Relaxed structures from a DFT study of Ca on Al's site next to Hf on Al's site in AlN (P63mc)

They can include metastable forms and reference structures, such as a clean host or a free molecule. Learned potentials proposed many of the starting structures, and made any amorphous part.

A periodic cell (Al148CaHfN150, charge +1, net moment 1 μB), relaxed in DD-r2SCAN (23.6% exact exchange):
300
Lattice="15.468 0 0 -7.734 13.3956 0 0 0 14.8518" pbc="T T T"
Al 0.016 1.798 0.018
Al 3.097 1.79 0.002
Al 9.243 1.853 0.007
Al 12.4 1.852 0.019
Al -1.54 4.482 0.006
Al 1.55 4.464 0.006
Al 4.638 4.463 -0.001
Al 7.721 4.479 0.008
Al 10.824 4.483 0.002
Al -3.098 7.145 0.001
Al -0.012 7.127 0.005
Al 3.089 7.13 0.003
Al 6.19 7.125 0.007
Al 9.279 7.145 0.003
Al -4.645 9.82 0.002
Al -1.564 9.813 0
Al 1.506 9.756 0.005
Al 4.666 9.759 0.035
Al 7.734 9.81 0.013
Al -6.166 12.508 0.019
Al -3.112 12.504 0.008
Al -0.078 12.496 0.005
Al 6.258 12.511 0.069
N 0 1.788 1.902
N 3.094 1.786 1.89
N 6.188 1.784 1.889
N 9.279 1.79 1.894
N 12.376 1.787 1.904
N -1.546 4.466 1.895
N 1.547 4.463 1.893
N 4.639 4.462 1.889
N 7.731 4.465 1.896
N 10.827 4.466 1.893
N -3.095 7.144 1.891
N -0.004 7.14 1.894
N 3.09 7.14 1.895
N 6.187 7.138 1.898
N 9.279 7.144 1.892
N -4.643 9.824 1.891
N -1.55 9.822 1.891
N 1.543 9.821 1.897
N 4.641 9.801 1.925
N 7.73 9.826 1.903
N -6.184 12.504 1.903
N -3.097 12.504 1.895
N -0.006 12.5 1.893
N 6.212 12.516 1.942
N 3.079 12.51 1.981
Al 1.552 0.896 2.484
Al 4.64 0.894 2.478
Al 7.728 0.894 2.482
Al 10.822 0.928 2.527
Al 13.928 0.903 2.511
Al 0.001 3.579 2.482
Al 3.094 3.572 2.477
Al 6.184 3.571 2.477
Al 9.277 3.582 2.484
Al 12.375 3.585 2.486
Al 1.544 6.248 2.478
Al 4.638 6.246 2.477
Al 7.734 6.25 2.481
Al -1.55 6.253 2.481
Al 10.826 6.254 2.478
Al -3.097 8.928 2.477
Al -0.01 8.922 2.482
Al 3.089 8.919 2.495
Al 6.191 8.916 2.497
Al 9.282 8.928 2.479
Al -4.637 11.606 2.483
Al -1.558 11.605 2.483
Al 1.511 11.591 2.523
Al 4.667 11.59 2.499
Al 7.75 11.606 2.51
N 1.55 0.895 4.369
N 4.641 0.893 4.366
N 7.734 0.892 4.37
N 10.826 0.898 4.397
N 13.92 0.896 4.397
N -0.001 3.575 4.368
N 3.094 3.572 4.366
N 6.186 3.571 4.366
N 9.28 3.572 4.37
N 12.373 3.575 4.371
N 4.639 6.248 4.364
N -1.549 6.252 4.368
N 1.544 6.251 4.365
N 7.735 6.25 4.367
N 10.827 6.251 4.366
N -3.095 8.93 4.365
N -0.003 8.929 4.368
N 3.09 8.93 4.383
N 6.187 8.927 4.384
N 9.283 8.928 4.365
N -4.638 11.608 4.369
N -1.547 11.609 4.369
N 1.541 11.607 4.395
N 4.645 11.608 4.388
N 7.737 11.61 4.394
Al 0.009 1.794 4.953
Al 3.098 1.789 4.952
Al 6.185 1.788 4.953
Al 9.272 1.791 4.967
Al 12.372 1.798 4.968
Al -1.546 4.469 4.954
Al 1.549 4.467 4.95
Al 4.64 4.464 4.952
Al 7.731 4.465 4.951
Al 10.825 4.469 4.954
Al -3.095 7.145 4.952
Al -0.002 7.142 4.952
Al 3.093 7.137 4.951
Al 6.186 7.136 4.952
Al 9.281 7.143 4.952
Al -4.64 9.821 4.952
Al -1.55 9.821 4.953
Al 1.539 9.816 4.965
Al 4.64 9.821 4.97
Al 7.74 9.814 4.954
Al -6.177 12.507 4.953
Al -3.093 12.504 4.951
Al -0.008 12.505 4.966
Al 3.096 12.499 4.971
Al 6.186 12.5 4.977
N 0.011 1.795 6.837
N 3.098 1.789 6.841
N 6.187 1.787 6.841
N 12.368 1.796 6.849
N -1.547 4.467 6.841
N 1.55 4.467 6.838
N 4.641 4.464 6.841
N 7.732 4.464 6.838
N 10.826 4.469 6.841
N -3.095 7.145 6.841
N -0.002 7.143 6.84
N 3.093 7.137 6.835
N 6.185 7.136 6.837
N 9.281 7.143 6.84
N -4.64 9.822 6.841
N -1.55 9.822 6.84
N 1.539 9.822 6.847
N 7.742 9.815 6.835
N -6.175 12.509 6.837
N -3.091 12.505 6.838
N 9.277 1.788 6.851
N 4.639 9.829 6.868
N -0.003 12.504 6.85
N 3.098 12.499 6.871
N 6.183 12.501 6.885
Al 1.554 0.898 7.421
Al 4.642 0.894 7.425
Al 7.728 0.895 7.43
Al 10.823 0.899 7.434
Al 13.926 0.921 7.397
Al 0.004 3.582 7.421
Al 3.095 3.575 7.425
Al 6.186 3.573 7.425
Al 9.278 3.579 7.424
Al 12.372 3.584 7.427
Al 4.639 6.249 7.426
Al 7.734 6.249 7.422
Al -1.548 6.254 7.424
Al 1.546 6.251 7.423
Al 10.826 6.254 7.425
Al -3.095 8.929 7.426
Al -0.007 8.926 7.427
Al 3.082 8.918 7.415
Al 6.197 8.919 7.414
Al 9.286 8.925 7.426
Al -4.632 11.607 7.42
Al -1.551 11.606 7.424
Al 1.538 11.605 7.434
Al 7.76 11.597 7.396
Al 4.631 11.604 7.473
N 1.55 0.896 9.314
N 4.64 0.893 9.315
N 7.728 0.895 9.317
N 10.824 0.91 9.324
N 13.933 0.936 9.279
N 0.002 3.585 9.31
N 3.093 3.573 9.315
N 6.186 3.572 9.315
N 9.279 3.584 9.309
N 12.373 3.584 9.317
N 1.54 6.248 9.31
N 7.739 6.247 9.308
N -1.551 6.253 9.314
N 4.638 6.25 9.317
N 10.827 6.254 9.315
N -3.097 8.928 9.316
N -0.011 8.925 9.315
N 3.07 8.91 9.288
N 6.211 8.912 9.29
N 9.285 8.927 9.319
N -4.63 11.605 9.308
N -1.556 11.603 9.309
N 1.531 11.603 9.323
N 7.774 11.597 9.279
N 4.65 11.615 9.437
Al 6.261 12.545 9.742
Al 0.017 1.81 9.884
Al 3.1 1.791 9.899
Al 6.182 1.79 9.902
Al 9.263 1.807 9.891
Al 12.379 1.802 9.88
Al -1.545 4.473 9.895
Al 1.55 4.47 9.897
Al 4.64 4.465 9.901
Al 7.73 4.468 9.897
Al 10.823 4.472 9.897
Al -3.096 7.145 9.898
Al -0.004 7.14 9.897
Al 3.085 7.131 9.905
Al 6.193 7.129 9.899
Al 9.279 7.14 9.897
Al 4.637 9.73 9.881
Al -4.639 9.821 9.897
Al -1.553 9.82 9.898
Al 1.54 9.807 9.889
Al 7.736 9.815 9.886
Al -6.161 12.505 9.881
Al -3.092 12.503 9.895
Al -0.024 12.504 9.893
Al 3.033 12.534 9.937
N 6.587 12.736 11.647
N 4.638 9.524 11.707
N 0.037 1.829 11.782
N 3.101 1.791 11.79
N 6.179 1.79 11.793
N 9.236 1.845 11.778
N 12.386 1.796 11.78
N -1.546 4.468 11.789
N 1.549 4.461 11.789
N 4.639 4.455 11.791
N 7.728 4.466 11.786
N 10.824 4.472 11.792
N -3.098 7.143 11.79
N -0.01 7.133 11.789
N 3.063 7.087 11.794
N 6.213 7.082 11.786
N 9.28 7.141 11.791
N -4.647 9.823 11.792
N -1.558 9.818 11.792
N 1.537 9.799 11.78
N 7.719 9.827 11.792
N -6.132 12.516 11.777
N -3.1 12.507 11.785
N -0.07 12.508 11.778
N 2.882 12.625 11.82
Ca 4.793 11.612 12.177
Al 10.777 0.984 12.325
Al 1.45 11.589 12.32
Al 1.568 0.906 12.376
Al 4.641 0.894 12.374
Al 7.722 0.896 12.363
Al 13.963 1.035 12.408
Al 0.011 3.605 12.38
Al 3.096 3.574 12.374
Al 6.185 3.574 12.373
Al 9.264 3.604 12.376
Al 12.371 3.599 12.372
Al 1.53 6.234 12.381
Al 4.637 6.239 12.369
Al 7.744 6.232 12.381
Al -1.555 6.255 12.375
Al 10.827 6.257 12.376
Al 6.191 8.845 12.372
Al -3.1 8.924 12.376
Al -0.015 8.914 12.37
Al 3.078 8.868 12.367
Al 9.281 8.918 12.375
Al -4.61 11.603 12.378
Al -1.579 11.602 12.374
Al 7.884 11.574 12.409
N 10.829 1.063 14.227
N 1.397 11.519 14.224
N 1.546 0.893 14.269
N 4.638 0.891 14.268
N 7.74 0.887 14.268
N 13.92 0.898 14.278
N -0.002 3.574 14.271
N 3.091 3.571 14.267
N 6.187 3.571 14.268
N 9.267 3.611 14.269
N 12.385 3.606 14.264
N 1.537 6.244 14.274
N 4.638 6.248 14.268
N -1.555 6.251 14.266
N 7.737 6.25 14.272
N 10.825 6.259 14.266
N -3.106 8.926 14.266
N -0.03 8.899 14.264
N 3.086 8.926 14.276
N 6.204 8.901 14.27
N 9.277 8.931 14.266
N -4.645 11.607 14.268
N -1.591 11.599 14.267
N 7.763 11.608 14.273
N 4.758 11.555 14.43
Hf 3.068 12.511 14.786
Al 6.181 1.789 14.85

A periodic cell (Al148CaHfN150), relaxed in DD-r2SCAN (23.6% exact exchange):
300
Lattice="15.468 0 0 -7.734 13.3956 0 0 0 14.8518" pbc="T T T"
Al 0.008 1.791 0.004
Al 3.093 1.789 0.003
Al 6.178 1.798 0.002
Al 12.41 1.859 0.01
Al -1.538 4.481 0.005
Al 1.548 4.464 0.003
Al 4.638 4.465 0.002
Al 7.722 4.481 0.004
Al 10.827 4.482 0.001
Al -3.096 7.145 0.001
Al -0.014 7.125 0.005
Al 3.098 7.132 0.002
Al 6.194 7.127 0.004
Al 9.281 7.145 0
Al -4.642 9.823 0.001
Al 7.748 9.816 0.001
Al -6.17 12.503 0.005
Al -3.118 12.501 0.005
Al 6.268 12.499 0.01
N 1.544 9.526 1.794
N -0.26 12.65 1.794
N 3.348 12.65 1.816
N 0.005 1.79 1.892
N 3.085 1.791 1.891
N 6.153 1.84 1.89
N 9.279 1.788 1.889
N 12.407 1.84 1.893
N -1.546 4.465 1.894
N 1.546 4.457 1.891
N 4.638 4.465 1.891
N 7.732 4.472 1.896
N 10.825 4.47 1.894
N -3.1 7.143 1.893
N -0.031 7.086 1.892
N 3.122 7.089 1.89
N 6.192 7.141 1.896
N 9.279 7.144 1.891
N -4.646 9.82 1.893
N -1.546 9.825 1.89
N 4.64 9.823 1.889
N 7.736 9.82 1.894
N -6.188 12.505 1.894
N -3.161 12.507 1.892
N 6.249 12.505 1.893
Al 1.548 0.894 2.477
Al 4.632 0.898 2.47
Al 7.679 0.928 2.471
Al 13.931 0.9 2.479
Al 10.87 0.959 2.492
Al 0 3.574 2.477
Al 3.093 3.573 2.476
Al 6.178 3.593 2.483
Al 9.277 3.579 2.482
Al 12.381 3.6 2.489
Al -1.563 6.237 2.485
Al 1.546 6.243 2.47
Al 4.653 6.234 2.483
Al 7.738 6.254 2.482
Al 10.823 6.256 2.478
Al -3.093 8.932 2.475
Al -0.012 8.866 2.47
Al 3.095 8.867 2.471
Al 6.191 8.925 2.482
Al 9.282 8.926 2.478
Al -4.662 11.604 2.485
Al -1.609 11.633 2.47
Ca 1.516 11.593 2.492
Al 4.718 11.615 2.492
Al 7.761 11.603 2.489
N 1.545 0.893 4.368
N 4.638 0.894 4.367
N 7.73 0.894 4.375
N 10.831 0.896 4.38
N 13.919 0.893 4.373
N -0.002 3.572 4.368
N 3.093 3.573 4.367
N 6.186 3.578 4.374
N 9.28 3.57 4.373
N 12.373 3.577 4.378
N -1.553 6.249 4.375
N 4.644 6.249 4.374
N 1.546 6.25 4.367
N 7.735 6.253 4.371
N 10.825 6.252 4.368
N -3.094 8.931 4.368
N 0.002 8.927 4.373
N 3.092 8.928 4.375
N 6.184 8.932 4.373
N 9.279 8.929 4.368
N -4.647 11.607 4.375
N -1.549 11.614 4.373
N 4.644 11.613 4.38
N 7.737 11.607 4.378
N 1.548 11.611 4.704
Al 3.093 1.787 4.949
Al 1.547 4.466 4.949
Al 0.001 1.788 4.952
Al 6.183 1.79 4.953
Al 9.277 1.781 4.962
Al 12.376 1.791 4.965
Al -1.546 4.466 4.958
Al 4.638 4.465 4.956
Al 7.732 4.467 4.954
Al 10.825 4.468 4.955
Al -3.096 7.146 4.952
Al -0.002 7.142 4.953
Al 3.094 7.14 4.953
Al 6.187 7.144 4.954
Al 9.28 7.145 4.954
Al -4.641 9.822 4.952
Al -1.543 9.827 4.951
Al 1.545 9.804 5.027
Al 4.633 9.824 4.962
Al 7.735 9.821 4.955
Al -6.186 12.505 4.958
Al -3.098 12.504 4.953
Al -0.018 12.513 5.027
Al 3.108 12.512 5.031
Al 6.192 12.503 4.965
N 0.001 1.787 6.841
N 3.091 1.788 6.84
N 6.181 1.794 6.845
N -1.546 4.464 6.845
N 1.546 4.463 6.84
N 4.638 4.465 6.844
N 7.732 4.467 6.843
N 10.826 4.469 6.844
N -3.097 7.144 6.842
N -0.004 7.137 6.844
N 3.096 7.137 6.845
N 6.187 7.144 6.843
N 9.28 7.145 6.843
N -4.643 9.822 6.842
N -1.549 9.823 6.847
N 7.735 9.822 6.844
N -6.188 12.505 6.845
N -3.103 12.504 6.844
N 9.282 1.785 6.86
N 12.375 1.792 6.857
N 1.546 9.782 6.911
N 4.639 9.827 6.86
N -0.037 12.524 6.911
N 3.132 12.526 6.915
N 6.192 12.502 6.857
Al 1.547 0.895 7.426
Al 4.637 0.895 7.424
Al 7.722 0.907 7.447
Al 13.925 0.896 7.427
Al 0.001 3.573 7.426
Al 3.091 3.572 7.425
Al 6.184 3.576 7.425
Al 9.279 3.578 7.424
Al 12.374 3.58 7.426
Al -1.551 6.25 7.424
Al 1.546 6.248 7.424
Al 4.641 6.248 7.425
Al 7.734 6.252 7.425
Al 10.826 6.254 7.427
Al -3.097 8.93 7.423
Al -0.012 8.917 7.444
Al 3.099 8.914 7.447
Al 6.19 8.928 7.424
Al 9.281 8.929 7.427
Al -4.644 11.609 7.424
Al -1.566 11.607 7.444
Al 1.547 11.611 7.38
Al 7.74 11.607 7.426
Al 10.833 0.904 7.463
Al 4.652 11.61 7.463
N 1.546 0.895 9.316
N 4.635 0.896 9.313
N 7.726 0.906 9.331
N 13.927 0.898 9.314
N 0 3.573 9.316
N 3.092 3.572 9.316
N 6.185 3.576 9.315
N 9.28 3.583 9.312
N 12.374 3.58 9.314
N 1.546 6.247 9.313
N 4.642 6.249 9.315
N -1.552 6.25 9.313
N 7.735 6.253 9.314
N 10.825 6.253 9.316
N -3.101 8.927 9.312
N -0.013 8.921 9.329
N 3.1 8.919 9.331
N 6.195 8.926 9.312
N 9.281 8.929 9.316
N -4.645 11.607 9.313
N -1.562 11.604 9.329
N 1.55 11.612 9.324
N 7.739 11.606 9.314
N 10.828 0.898 9.362
N 4.644 11.609 9.362
Al 0.005 1.79 9.902
Al 3.092 1.788 9.901
Al 6.176 1.793 9.901
Al 9.268 1.804 9.893
Al 12.39 1.799 9.893
Al -1.545 4.469 9.897
Al 1.547 4.464 9.901
Al 4.638 4.465 9.899
Al 7.73 4.47 9.897
Al 10.826 4.471 9.899
Al -3.096 7.145 9.899
Al -0.003 7.135 9.897
Al 3.093 7.132 9.901
Al 6.188 7.14 9.897
Al 9.28 7.145 9.9
Al -4.642 9.823 9.899
Al -1.558 9.818 9.899
Al 1.542 9.817 9.88
Al 4.648 9.805 9.893
Al 7.737 9.821 9.899
Al -6.184 12.504 9.897
Al -3.104 12.506 9.897
Al -0.009 12.503 9.88
Al 3.085 12.499 9.92
Al 6.206 12.51 9.893
N 0.004 1.789 11.794
N 3.091 1.789 11.792
N 6.174 1.793 11.787
N 9.264 1.811 11.772
N 12.397 1.805 11.777
N -1.542 4.468 11.785
N 1.547 4.463 11.792
N 4.637 4.464 11.788
N 7.728 4.471 11.786
N 10.827 4.469 11.79
N -3.096 7.144 11.789
N -0.002 7.129 11.781
N 3.092 7.131 11.787
N 6.188 7.137 11.786
N 9.279 7.144 11.791
N -4.643 9.823 11.789
N -1.559 9.818 11.78
N 1.54 9.806 11.778
N 4.653 9.798 11.772
N 7.736 9.822 11.79
N -6.183 12.507 11.785
N -3.109 12.51 11.781
N -0.02 12.507 11.778
N 6.214 12.514 11.777
N 3.09 12.501 11.892
Al 10.827 0.967 12.307
Al 4.703 11.573 12.307
Al 1.55 0.894 12.376
Al 4.635 0.894 12.377
Al 7.723 0.905 12.353
Al 13.929 0.899 12.373
Al 0.001 3.576 12.376
Al 3.093 3.573 12.376
Al 6.183 3.577 12.374
Al 9.272 3.592 12.374
Al 12.381 3.591 12.372
Al 1.544 6.247 12.377
Al 4.641 6.247 12.374
Al -1.549 6.251 12.373
Al 7.733 6.252 12.375
Al 10.827 6.256 12.376
Al -3.1 8.928 12.377
Al -0.02 8.911 12.354
Al 3.098 8.917 12.353
Al 6.2 8.915 12.374
Al 9.283 8.929 12.376
Al -4.643 11.609 12.373
Al -1.574 11.604 12.354
Al 1.483 11.574 12.351
Al 7.753 11.607 12.372
N 7.735 0.919 14.234
N 10.831 1.083 14.194
N -0.046 8.887 14.228
N 3.115 8.92 14.234
N 4.806 11.519 14.194
N -1.608 11.593 14.228
N 1.547 0.893 14.268
N 4.637 0.894 14.269
N 13.915 0.891 14.271
N -0.001 3.574 14.268
N 3.093 3.573 14.267
N 6.185 3.581 14.262
N 9.268 3.614 14.264
N 12.386 3.614 14.259
N -1.556 6.249 14.26
N 1.545 6.25 14.269
N 4.646 6.246 14.262
N 7.737 6.254 14.265
N 10.826 6.259 14.266
N -3.105 8.925 14.267
N 6.216 8.9 14.264
N 9.285 8.926 14.266
N 1.403 11.527 14.274
N -4.648 11.605 14.26
N 7.775 11.601 14.259
Hf 3.131 12.525 14.707
Al 9.243 1.85 14.85
Al 1.509 9.706 14.835
Al -1.557 9.818 14.843
Al 4.676 9.76 14.85
Al -0.121 12.53 14.835

A periodic cell (Al148CaHfN150, charge -1, net moment 1 μB), relaxed in DD-r2SCAN (23.6% exact exchange):
300
Lattice="15.468 0 0 -7.734 13.3956 0 0 0 14.8518" pbc="T T T"
Al 0.005 1.792 0.005
Al 3.092 1.789 0.003
Al 6.179 1.799 0.002
Al 9.256 1.83 -0.001
Al 12.389 1.839 0.011
Al -1.539 4.481 0.004
Al 1.546 4.462 0.005
Al 4.639 4.463 0.003
Al 7.721 4.481 0.004
Al 10.827 4.476 0.001
Al -3.092 7.146 0.001
Al -0.002 7.143 0.006
Al 6.182 7.141 0.006
Al 9.278 7.146 0.001
Al -4.64 9.823 -0.001
Al 1.587 9.772 0.01
Al 4.595 9.807 0.032
Al 7.728 9.818 0.002
Al -6.167 12.503 0.006
Al -3.119 12.501 0.005
Al 6.276 12.504 0.004
N 1.53 9.478 1.821
N -0.24 12.641 1.789
N 0.009 1.789 1.894
N 3.088 1.789 1.892
N 6.157 1.835 1.89
N 9.278 1.798 1.896
N 12.42 1.862 1.896
N -1.543 4.468 1.894
N 1.548 4.453 1.893
N 4.641 4.459 1.893
N 7.732 4.473 1.896
N 10.826 4.475 1.896
N -3.1 7.143 1.895
N -0.036 7.073 1.894
N 3.128 7.078 1.889
N 6.195 7.135 1.9
N 9.28 7.144 1.893
N -4.644 9.82 1.893
N -1.548 9.822 1.891
N 4.656 9.807 1.935
N 7.743 9.818 1.898
N -6.179 12.504 1.896
N -3.152 12.505 1.893
N 6.264 12.503 1.891
N 3.395 12.708 1.857
Ca 1.576 11.573 2.43
Al 1.55 0.893 2.476
Al 4.637 0.895 2.469
Al 7.692 0.92 2.466
Al 13.927 0.898 2.473
Al 10.881 0.981 2.494
Al 0 3.573 2.476
Al 3.095 3.571 2.475
Al 6.182 3.588 2.482
Al 9.277 3.581 2.48
Al 12.386 3.608 2.488
Al -1.564 6.234 2.485
Al 1.546 6.244 2.467
Al 4.656 6.23 2.483
Al 7.739 6.253 2.481
Al 10.823 6.257 2.478
Al -3.092 8.932 2.472
Al -0.021 8.854 2.474
Al 3.099 8.86 2.477
Al 6.199 8.92 2.489
Al 9.284 8.926 2.477
Al -4.654 11.604 2.484
Al -1.592 11.63 2.464
Al 4.718 11.619 2.493
Al 7.766 11.601 2.488
N 1.548 0.892 4.368
N 4.64 0.894 4.365
N 7.732 0.896 4.372
N 10.834 0.912 4.389
N 13.922 0.894 4.372
N -0.001 3.572 4.369
N 3.095 3.571 4.368
N 6.189 3.577 4.374
N 9.281 3.576 4.373
N 12.376 3.583 4.38
N -1.555 6.247 4.376
N 1.547 6.247 4.367
N 4.648 6.244 4.375
N 7.739 6.251 4.372
N 10.826 6.254 4.37
N -3.095 8.93 4.367
N -0.006 8.92 4.38
N 3.097 8.919 4.384
N 6.197 8.925 4.383
N 9.284 8.928 4.369
N -4.643 11.605 4.375
N -1.548 11.613 4.37
N 4.656 11.611 4.388
N 7.743 11.606 4.379
N 1.554 11.609 4.665
Al 0.002 1.787 4.948
Al 3.095 1.786 4.948
Al 6.187 1.787 4.949
Al 1.548 4.464 4.947
Al -1.543 9.826 4.947
Al -3.093 12.502 4.948
Al 9.279 1.785 4.958
Al 12.379 1.795 4.963
Al -1.545 4.467 4.959
Al 4.641 4.462 4.955
Al 7.735 4.466 4.954
Al 10.826 4.469 4.956
Al -3.095 7.147 4.953
Al -0.002 7.138 4.952
Al 3.096 7.136 4.953
Al 6.19 7.141 4.955
Al 9.282 7.145 4.955
Al -4.638 9.821 4.952
Al 1.546 9.805 5.006
Al 4.64 9.821 4.953
Al 7.74 9.82 4.956
Al -6.183 12.504 4.956
Al -0.007 12.507 5.003
Al 3.111 12.515 5.006
Al 6.196 12.503 4.963
N 0.003 1.788 6.839
N 3.092 1.787 6.839
N 6.181 1.794 6.84
N -1.545 4.464 6.847
N 1.547 4.461 6.839
N 4.639 4.462 6.843
N 7.734 4.467 6.844
N 10.827 4.469 6.846
N -3.096 7.144 6.844
N -0.004 7.133 6.843
N 3.097 7.131 6.843
N 6.19 7.14 6.844
N 9.281 7.145 6.845
N -4.642 9.821 6.843
N -1.55 9.822 6.843
N 7.74 9.822 6.844
N -6.185 12.505 6.844
N -3.102 12.504 6.84
N 9.282 1.788 6.855
N 12.379 1.795 6.855
N 1.546 9.784 6.895
N 4.643 9.824 6.854
N -0.033 12.522 6.894
N 3.131 12.525 6.897
N 6.198 12.504 6.856
Al 1.548 0.895 7.424
Al 4.639 0.894 7.421
Al 7.725 0.906 7.436
Al 13.926 0.898 7.424
Al 0.002 3.572 7.426
Al 3.093 3.571 7.424
Al 6.186 3.575 7.425
Al 9.281 3.576 7.426
Al 12.375 3.579 7.429
Al -1.549 6.25 7.426
Al 1.545 6.247 7.422
Al 4.644 6.246 7.424
Al 7.735 6.252 7.429
Al 10.827 6.253 7.429
Al -3.095 8.93 7.425
Al -0.01 8.917 7.434
Al 3.099 8.915 7.432
Al 6.192 8.927 7.42
Al 9.283 8.929 7.43
Al -4.642 11.608 7.423
Al -1.562 11.607 7.433
Al 1.55 11.611 7.37
Al 4.651 11.611 7.448
Al 7.743 11.606 7.424
Al 10.834 0.903 7.45
N 1.547 0.894 9.315
N 4.636 0.895 9.31
N 7.727 0.909 9.317
N 10.829 0.898 9.347
N 13.927 0.901 9.31
N 0 3.572 9.316
N 3.092 3.572 9.315
N 6.186 3.576 9.313
N 9.28 3.582 9.313
N 12.373 3.579 9.317
N -1.551 6.25 9.315
N 1.543 6.245 9.309
N 4.645 6.247 9.312
N 7.735 6.253 9.317
N 10.826 6.253 9.319
N -3.1 8.927 9.314
N -0.013 8.921 9.316
N 3.1 8.916 9.314
N 6.197 8.924 9.305
N 9.281 8.929 9.319
N -4.644 11.607 9.311
N -1.564 11.603 9.316
N 1.549 11.613 9.308
N 4.646 11.61 9.346
N 7.743 11.604 9.31
Al 0.004 1.789 9.903
Al 3.093 1.787 9.901
Al 6.178 1.792 9.898
Al 9.272 1.798 9.894
Al 12.384 1.794 9.898
Al -1.545 4.468 9.9
Al 1.546 4.465 9.902
Al 4.639 4.465 9.9
Al 7.731 4.468 9.9
Al 10.826 4.469 9.903
Al -3.095 7.145 9.902
Al -0.002 7.139 9.899
Al 3.093 7.131 9.891
Al 6.188 7.143 9.901
Al 9.28 7.145 9.905
Al -4.641 9.823 9.902
Al -1.553 9.818 9.898
Al 1.543 9.817 9.868
Al 4.647 9.805 9.881
Al 7.734 9.82 9.903
Al -6.184 12.503 9.897
Al -3.102 12.505 9.894
Al -0.011 12.506 9.864
Al 3.085 12.499 9.914
Al 6.207 12.511 9.882
N -0.035 12.518 11.748
N 0.004 1.79 11.793
N 3.09 1.788 11.79
N 6.172 1.796 11.782
N 9.267 1.805 11.772
N 12.39 1.799 11.781
N -1.543 4.468 11.787
N 1.546 4.461 11.79
N 4.637 4.463 11.787
N 7.728 4.471 11.788
N 10.826 4.468 11.792
N -3.095 7.144 11.791
N 0 7.134 11.782
N 3.092 7.121 11.77
N 6.186 7.142 11.79
N 9.279 7.145 11.794
N -4.643 9.823 11.791
N -1.553 9.818 11.78
N 1.542 9.806 11.754
N 4.649 9.797 11.753
N 7.73 9.821 11.794
N -6.181 12.506 11.783
N -3.111 12.511 11.776
N 6.224 12.519 11.757
N 3.09 12.496 11.868
Al 10.823 0.948 12.348
Al 3.095 8.91 12.34
Al 1.47 11.582 12.326
Al 4.709 11.577 12.288
Al 1.548 0.893 12.377
Al 4.636 0.894 12.376
Al 7.723 0.905 12.351
Al 13.926 0.896 12.375
Al 0 3.575 12.378
Al 3.092 3.573 12.377
Al 6.183 3.576 12.375
Al 9.273 3.585 12.38
Al 12.379 3.584 12.377
Al 1.545 6.248 12.377
Al 4.639 6.248 12.375
Al -1.546 6.253 12.377
Al 7.73 6.254 12.38
Al 10.827 6.255 12.38
Al -3.094 8.93 12.38
Al -0.004 8.921 12.371
Al 6.182 8.924 12.395
Al 9.279 8.93 12.381
Al -4.642 11.61 12.374
Al -1.572 11.607 12.352
Al 7.751 11.609 12.373
N 4.864 11.528 14.146
N 7.723 0.93 14.23
N 10.822 1.058 14.219
N -0.013 8.904 14.242
N 3.114 8.866 14.199
N -1.622 11.597 14.225
N 1.331 11.55 14.195
N 1.548 0.894 14.269
N 4.635 0.895 14.268
N 13.922 0.897 14.271
N -0.001 3.573 14.269
N 3.092 3.571 14.267
N 6.183 3.581 14.262
N 9.265 3.611 14.268
N 12.387 3.609 14.261
N 1.542 6.238 14.267
N 4.647 6.236 14.262
N -1.55 6.253 14.262
N 7.731 6.259 14.268
N 10.826 6.259 14.269
N -3.099 8.927 14.268
N 6.182 8.916 14.284
N 9.28 8.928 14.269
N -4.648 11.605 14.26
N 7.787 11.603 14.259
Hf 3.143 12.395 14.735
Al 3.096 7.121 14.849
Al -1.535 9.821 14.84
Al -0.125 12.536 14.818
